rev-vdW-DF2 predicts that O(ads) on Mo(110) predosed with F to 10.7 atoms per nm² (simulation cell of 1.12 nm² in the surface plane) (remark: the layer has a lower arrangement that the search missed) has a net Bader charge on the adsorbate of -1.00 e, a work function change on adsorption of 0.05 eV and a highest harmonic wavenumber of the adsorbate of 562 cm-1.

rev-vdW-DF2 predicts that CHCHC adsorbed on Rh(111) precovered with 7.9 O per nm² (1.01 nm² cell) (remark: the layer rearranges into a higher form than its reference, and a lower one may exist; the search may have missed a lower arrangement of the layer) has a net Bader charge on the adsorbate of -0.32 e, a work function change on adsorption of -0.64 eV and a highest harmonic wavenumber of the adsorbate of 3035 cm-1.

r2SCAN+rVV10 gives InCl3 on Ir(111) precovered with 0.25 ML O in fcc sites, (2×2) cell (undissociated, 0.98 molecules/nm²) (remark: partly dissociated, with a bond stretched by over 18%) a net Bader charge on the adsorbate of -0.09 e and a work function change on adsorption of 0.50 eV.

rev-vdW-DF2 predicts that SiF2I on the Si-terminated (111) surface of CoSi2 has a net Bader charge on the adsorbate of -0.14 e, a work function change on adsorption (one adsorbate per 1.12 nm²) of 0.50 eV and a highest harmonic wavenumber of the adsorbate of 828 cm-1.